Calculated properties

r2SCAN meta-GGA run on tetragonal Ir1 Pd1 Ti2 (No. 123) finished: R(450 nm) = 49 %, R(550 nm) = 52 %, R(633 nm) = 59 %, R(650 nm) = 59 %
r2SCAN meta-GGA run on cubic Al1 Co1 Hf1 Rh1 (No. 216) finished: imaginary part of the interband dielectric function at 0.5 eV = 34, imaginary part of the interband dielectric function at 0.75 eV = 21, imaginary part of the interband dielectric function at 1 eV = 18, imaginary part of the interband dielectric function at 1.25 eV = 13, imaginary part of the interband dielectric function at 1.5 eV = 13, imaginary part of the interband dielectric function at 2 eV = 15
r2SCAN meta-GGA run on tetragonal Ba2 Cu3 Ge4 Pd1 (No. 115) finished: unscreened plasma energy of the conduction electrons = 4.69 eV, smallest principal Drude plasma energy ħω_p = 2.28 eV, lowest plasmon excitation energy = 12.29 eV, plasmonic figure of merit −ε′/ε″ at 633 nm = 0.64, total solar absorptance of an opaque surface = 39 %, fraction of daylight transmitted by a 10-nm-thick film = 45 %
r2SCAN meta-GGA run on triclinic Cu7 Ni4 Zn1 (No. 2) finished: volume = 11 Å³ per atom
r2SCAN+rVV10 run on monoclinic As3 Cs6 In1 (No. 11) finished: average electron effective mass = 0.32 m_e
r2SCAN meta-GGA run on triclinic Mo1 Pt4 Rh4 (No. 1) finished: DOS(EF) (with SOC) = 1.03 per eV per atom
r2SCAN+rVV10 run on triclinic C20H12ClNO4S (No. 2) finished: C 2p orbital occupancy per atom = 2.6, carbon 2p band centre (filled states only, valence band top at zero) = -5.11 eV, H 1s orbital occupancy per atom = 0.7, hydrogen 1s band centre (filled states only, valence band top at zero) = -5.77 eV, O 2p orbital occupancy per atom = 4.4, oxygen 2p band centre (filled states only, valence band top at zero) = -4.01 eV
r2SCAN meta-GGA run on orthorhombic Ir1 Zn6 (No. 65) finished: density of states at the Fermi level = 0.29 per eV per atom
r2SCAN+rVV10 run on triclinic C26H28Cl2CuN4Se4 (No. 2) finished: VB1–VB2 splitting in the spin channel of the VBM = 0.00 eV
r2SCAN meta-GGA run on NbMnNi6 (P4/mmm) finished: plasma frequency = 3.13 eV, root-mean-square Fermi velocity = 2.86 ×10⁵ m/s, ρ0 × λ = 18.9 ×10⁻¹⁶ Ω m², minimum unscreened plasma frequency = 2.44 eV, ωp,max = 3.42 eV, ρλ along the most favorable axis = 16.6 ×10⁻¹⁶ Ω m²
r2SCAN meta-GGA run on trigonal In2 Mg1 Rh3 (No. 164) finished: orbital-resolved DOS at EF for Rh 4d (eV⁻¹ per Rh atom) = 0.36, orbital-resolved DOS at EF for In 5s (eV⁻¹ per In atom) = 0.017, orbital-resolved DOS at EF for In 5p (eV⁻¹ per In atom) = 0.10
r2SCAN meta-GGA run on orthorhombic Au1 Sn1 Zn1 Zr1 (No. 47) finished: volume = 19 Å³ per atom
r2SCAN+rVV10 run on monoclinic C6H4N2O7 (No. 4) finished: N 2p orbital occupancy per atom = 1.9, nitrogen 2p band centre (filled states only, valence band top at zero) = -7.84 eV
r2SCAN meta-GGA run on rhombohedral K3 O6 Rb1 (No. 167) finished: μ_O = 0.23 Bohr magnetons
r2SCAN meta-GGA run on tetragonal Ni1 Rh1 Ta2 (No. 99) finished: ρλ product along the least favorable axis = 29.4 ×10⁻¹⁶ Ω m²
r2SCAN meta-GGA run on monoclinic Li3 O6 Rh2 Sc1 (No. 12) finished: mh* at 26° from [101] = 2.6 m_e, hole effective mass along b = 2.7 m_e, mh* at 15° from [10−1] = 10 m_e
r2SCAN meta-GGA run on rhombohedral Au2 Pd1 Pt1 (No. 160) finished: R(450 nm) = 59 %, R(550 nm) = 64 %, R(633 nm) = 66 %, R(650 nm) = 66 %
r2SCAN meta-GGA run on hexagonal Sc2 Zn6 Zr1 (No. 191) finished: enthalpy of formation = -0.4 eV/atom
r2SCAN+rVV10 run on n = 2 Ruddlesden–Popper Ba3Hf2S7 finished: elastic constant C11 = 147 GPa, elastic constant C12 = 31.0 GPa, elastic constant C13 = 35.2 GPa, elastic constant C33 = 129 GPa, elastic constant C44 = 26.6 GPa, elastic constant C66 = 33.9 GPa
r2SCAN+U run on orthorhombic Ni1 O6 Pb1 Se2 (No. 36) finished: closest Se–O contact distance = 1.70 Å, closest Ni–O contact distance = 2.04 Å, closest Pb–O contact distance = 2.55 Å
r2SCAN+rVV10 shifted to the HSE06 gap run on triclinic C14H23NO2 (No. 2) finished: optical absorption edge at 1 μm⁻¹ (direct transitions only) = 6.21 eV, theoretical optical absorption onset relative to Eg = 0.21 eV, optical absorption edge at 10 μm⁻¹ (direct transitions only) = 6.33 eV, absorption coefficient at 589 nm from direct transitions = 0.00 per μm, ideal PCE at 0.5 μm absorber thickness (direct transitions only) = 0.0 %
r2SCAN+rVV10 run on triclinic C10H22MgN4O16P4 (No. 2) finished: P 3p orbital occupancy per atom = 1.4, phosphorus 3p band centre (filled states only, valence band top at zero) = -5.70 eV, O 2p orbital occupancy per atom = 5.0, oxygen 2p band centre (filled states only, valence band top at zero) = -3.35 eV
r2SCAN+rVV10 run on orthorhombic Ga1 Ge1 Rb1 Se3 (No. 63) finished: m*_DOS (electrons) = 0.53 m_e, 300 K effective density of conduction-band states NC = 9.7e+18 per cm³, ΔE to next CB = 0.11 eV, mh = 0.33 m_e, hole density-of-states effective mass = 0.64 m_e, effective density of states in the valence band at 300 K = 1.3e+19 per cm³
r2SCAN+U run on Bi2FeAlO6 (R3) finished: average QTAIM atomic volume of Bi = 17.2 Å³, average QTAIM atomic volume of Fe = 7.5 Å³, average QTAIM atomic volume of Al = 3.3 Å³, average QTAIM atomic volume of O = 12.3 Å³
r2SCAN meta-GGA run on Ba2PdAgAl6 (R-3m) finished: closest Pd–Al contact distance = 2.47 Å, closest Ag–Al contact distance = 2.71 Å, closest Ba–Al contact distance = 3.59 Å
r2SCAN meta-GGA run on Zr2MnSi2 (C2/m) finished: volume = 17 Å³ per atom
r2SCAN shifted to the HSE06 gap run on cubic C3 Gd2 O9 (No. 199) finished: optical absorption edge at 10 μm⁻¹ (direct transitions only) = 7.81 eV, absorption coefficient at 589 nm from direct transitions = 0.00 per μm, ideal PCE at 0.5 μm absorber thickness (direct transitions only) = 0.0 %
r2SCAN+rVV10 run on monoclinic Ca1 K1 P1 S4 (No. 11) finished: enthalpy of formation = -1.3 eV/atom
r2SCAN+U run on monoclinic Cu5 Mg4 O18 Te3 (No. 15) finished: enthalpy of formation = -1.6 eV/atom
r2SCAN+rVV10 run on monoclinic Cd3 Se1 Te2 (No. 9) finished: elastic constant C44 = 12.1 GPa, elastic constant C55 = 11.9 GPa, elastic constant C66 = 16.2 GPa, elastic constant C15 = 5.8 GPa, elastic constant C25 = -5.7 GPa, elastic constant C35 = -0.1 GPa
r2SCAN meta-GGA run on monoclinic Fe1 Ge2 Ti2 (No. 12) finished: Ti 3d orbital occupancy per atom = 3.0, centroid of the occupied Ti 3d PDOS (EF = 0) = -1.79 eV, Fe 3d orbital occupancy per atom = 6.9, centroid of the occupied Fe 3d PDOS (EF = 0) = -2.39 eV, Ge 4s orbital occupancy per atom = 1.4, centroid of the occupied Ge 4s PDOS (EF = 0) = -9.54 eV
r2SCAN meta-GGA run on Ag3In2 (P-3m1) finished: rigidity modulus = 21.7 GPa, Young's modulus = 59.4 GPa, Poisson's ratio σ = 0.37, mass density = 8.71 g/cm³, bulk modulus = 74.4 GPa, universal anisotropy index A^U = 2.9